Simulation summary

Crystal	Space group	System	Method	Remark	Result
InGaF6	R-3	(11-20) surface, 10.3 Å film	HISS	doubtful: it includes the strain energy of another functional's geometry	surface energy γ 0.8 J/m2
Ga4AlPSb4	Imm2	(100) surface, 8.5 Å film	r2SCAN meta-GGA	-	CBM depth below vacuum 4.2 eV
TaPt7	#12	neutral interstitial O atom, simulation box of 32 atoms	TM	-	mean density of states in a window of roughly ±0.4 eV centred on E_F 0.763 states/eV per atom
La2Co3Ir	#166	-	r2SCAN+rVV10	doubtful: the cells may be in different spin or electronic states, so their differences needn't come from the stated change	formation energy referenced to the Fd-3m phases of LaIr2 and LaCo2 46.99 meV/atom
thallium hexachloroplatinate(111)	#225	16.8-Å-thick slab	DFT (PBEsol)	-	CBM depth below vacuum 5.1 eV
MgTiGa2	#123	neutral Ti antisite on the Ga site, simulation box of 32 atoms	HSEsol	-	mean density of states in a window of roughly ±0.4 eV centred on E_F 0.358 states/eV per atom
AuSb2S2	P21/m	sheet, 1 layer	r2SCAN+rVV10	-	ΔE_f -0.1 eV/atom
SrZn2Al6	#123	Eu-on-Sr substitution, substituted fraction x = 1/4	PET-OMat-S (machine-learned potential)	-	energy of substitution -0.2 eV
Ca8As5Se	#82	neutral As self-interstitial, simulation box of 28 atoms	HSE06 hybrid DFT	-	mean density of states in a window of roughly ±0.4 eV centred on E_F 0.175 states/eV per atom
Pd8Ga2Ge	Immm	-	HSE12s	-	mean density of states in a window of roughly ±0.4 eV centred on E_F 0.277 states/eV per atom
Hf3Zr2TaN6	#156	-	MACE-MPA-0 (machine-learned potential)	-	ΔE_f -1.6 eV/atom
Cu3SbSe4	#121	Ru-on-Sb substitution, substituted fraction x = 1/4	HSE06 hybrid DFT	-	energy of substitution 0.9 eV
ScHfCu	-	(100) film, about 8 Å thick, with Li for the outermost Cu	DFT (PBEsol)	-	spin polarisation near the Fermi level 0.83 %
NiAgCu2Al6	#8	neutral Ag antisite on the Al site (site 3 of 6), simulation box of 30 atoms	optB88-vdW	-	mean density of states in a window of roughly ±0.4 eV centred on E_F 0.225 states/eV per atom
Pt5Ni	-	film with its surfaces parallel to the (010) planes, thickness of about 12 Å, with substitution of the outermost Pt by Pd	vdW-DF2	-	work function φ 5.5 eV
Fr4AuBr3	#65	neutral Br vacancy (site 2 of 2), simulation box of 32 atoms	HSE06 hybrid DFT	-	calculated width of the largest electronic gap close to E_F 2.894 eV; calculated energy of the lowest unoccupied state relative to the highest occupied state 0.369 eV; total spin magnetic moment of the cell 1 μB; largest atomic spin magnetic moment 0.021 μB